Compound, Case, Theory, Remark, Post-relaxation number of broken bonds between the remaining slab atoms, Count of newly formed bonds among the remaining slab atoms after relaxation
clean (110)-oriented copper surface, "one impact of a neutral 25 eV Ar atom, normal incidence, impact line 1.25 Å from a top Cu atom and 1.01 Å from another Cu atom 1.1 Å below the top, slab at 0 K", r²SCAN molecular dynamics, "not checked against measurements; one trajectory, not a mean", 4, 2